{"formula": "near-interface O vacancy with 2 N substituted for 2 O beside it, for amorphous HfO2 on amorphous InGaZn4O7", "case": "0.6 Å deep in a-InGaZn4O7, measured from interface 1", "xc": "TASK", "remark": "one site in one model; a metastable level in HSE06; the glass itself may hold the carrier; a nearby site is lower; a lower state of another sort isn't counted; includes a wider rearrangement of the stack; an unsure charge correction; the same calculation in HSE06 missed its lab check", "Et − Ev (+4/+3), a-InGaZn4O7 [eV]": 0.33}
{"formula": "an O vacancy with added NH near the interface of amorphous Al2O3 on amorphous InGaZn4O7", "case": "0.1 Å into the amorphous Al2O3 from interface 1", "xc": "r2SCAN", "remark": "one site in one model; the passivant doesn't stay bonded at the defect; includes a wider rearrangement of the stack; the same calculation in HSE06 missed its lab check", "Et − Ev (+2/0), a-InGaZn4O7 [eV]": 0.54}